Calculated properties

a Si vacancy with added 4 H near the interface of SiO2 on the polar faces of 4H-SiC, 3.2 Å into the 4H-SiC from interface 1, the Si face, (0001), of 4H-SiC against SiO2 / DFT (r2SCAN) (remark: one site in one model; this method missed its lab check) / r(C-H) at charge 0: 1.091 Å / harmonic C-H stretch frequency at charge 0: 3110 1/cm / fundamental C-H stretch frequency (anharmonic), charge state 0: 2998 1/cm / harmonic C-D bond-stretching wavenumber, charge state q = 0: 2283 1/cm / anharmonic ν(C-D), q = 0: 2223 1/cm
Si dangling bond (backed by two Si and one O) with added CH3 near the interface of HfO2/SiO2 on Si(001), 0.6 Å into the Si from interface 1, the upper (001) face of Si against SiO2 / DFT (r2SCAN) (remark: one site in one model; this method missed its lab check) / r(C-H) at charge 0: 1.094 Å / harmonic C-H stretch frequency at charge 0: 3034 1/cm / fundamental C-H stretch frequency (anharmonic), charge state 0: 2907 1/cm / harmonic C-D bond-stretching wavenumber, charge state q = 0: 2227 1/cm / anharmonic ν(C-D), q = 0: 2159 1/cm